Q: What does r²SCAN give for In<sub>2</sub>BSb<sub>3</sub> (100) [I-4m2] (4.2 Å thick film)?
A: The calculated minimum vertical band gap is 0.281 eV.

Task: estimate the MS1 result for Ag<sub>2</sub>TeO<sub>3</sub> (001) [P2<sub>1</sub>/c] (7.2 Å thick film).
Answer: conduction band minimum below the vacuum level 3.2 eV

Task: estimate the HSEsol result for Sc substituting for Nb in 1T-NbSe2 [P-3m1] (11.1% Sc).
Answer: N(E) within ~0.4 eV of E<sub>F</sub> 0.417 states/eV per atom

Q: What does r²SCAN give for intermetallic Sc<sub>4</sub>Ir<sub>2</sub>Pt (10-11) [R-3m] (11.5 Å thick film)?
A: The γ<sub>surf</sub> is 1.8 J m-2.

Q: What does DFT-LDA give for the (11-20) surface of strontium magnesium arsenide SrMg<sub>2</sub>As<sub>2</sub> [P-3m1] (4.4 Å thick film) (remark: doubtful: it includes the strain energy of another functional's geometry)?
A: The γ<sub>surf</sub> is 0.8 J m-2.

Task: estimate the r²SCAN result for a slab cut parallel to the (100) plane of intermetallic CrRh<sub>8</sub> (film thickness ~8 Å, {110}-oriented with respect to the parent cubic axes, Ir in place of the outermost Rh).
Answer: calculated energy band gap 0.0 eV

Task: estimate the CAM-B3LYP result for YBi3C6N12 [R3] (remark: doubtful: it includes the strain energy of another functional's geometry).
Answer: Y<sub>2</sub>C<sub>3</sub>N<sub>6</sub>–Bi<sub>2</sub>C<sub>3</sub>N<sub>6</sub> mixing energy (R-3c endmembers as reference) -1.794 meV/atom

Q: What does r²SCAN give for indium at the antimony position in hafnium iridium antimonide Hf<sub>6</sub>IrSb<sub>2</sub> [P31m] (1 out of 6)?
A: The a-axis lattice constant is 7.832 angstrom, the c lattice constant is 3.572 angstrom, the ⟨d⟩ from the doped site to its 9 NNs is 3.008 angstrom and the relative change in volume per atom is 0.050 %.

Task: estimate the SOGGA result for intermetallic MgLa<sub>3</sub>Al<sub>2</sub> [P-3m1].
Answer: N(E) within ~0.4 eV of E<sub>F</sub> 0.776 states/eV per atom

Task: estimate the DFT-LDA result for a slab cut parallel to the (110) plane of intermetallic NbWMo (thickness ≈ 8 Å, indexed as {10-10} in the underlying hexagonal cell).
Answer: N(E) within ~0.2 eV of E<sub>F</sub> 0.919 states/eV per atom

Q: What does HISS give for the (010) surface of beryllium zinc sulfide BeZnS<sub>2</sub> [Cm] (7.2 Å thick film)?
A: The calculated energy band gap is 4.7 eV.

Task: estimate the r²SCAN result for a neutral tantalum vacancy defect in strontium tantalum oxide SrTa<sub>3</sub>O<sub>6</sub> [R3m] (50-atom cell, μ<sub>i</sub> = μ<sub>i</sub>(pure element)).
Answer: formation enthalpy -0.6 eV

Task: estimate the r²SCAN+D3(BJ)-ATM result for the (100) surface of silver copper aluminum sulfide AgCuAl<sub>2</sub>S<sub>4</sub> [I-42m] (10.6 Å thick film).
Answer: γ<sub>surf</sub> 1.4 J m-2

Task: estimate the PET-OMat-S+D3(BJ) (machine-learned potential) result for a neutral germanium vacancy defect in RhAgGeS<sub>4</sub> [Imma] (28-atom cell, μ<sub>i</sub> = μ<sub>i</sub>(pure element)).
Answer: formation enthalpy 4.3 eV

Q: What does r²SCAN give for intermetallic Ru<sub>2</sub>CoNi<sub>2</sub>Al<sub>3</sub> (11-20) [R3m] (4.1 Å thick film)?
A: The net magnetization is 0.5 Bohr magnetons per atom.

Task: estimate the HSE result for the (11-20) surface of Ti4AlSiC2 [P-6m2] (6.1 Å film).
Answer: work function 3.1 eV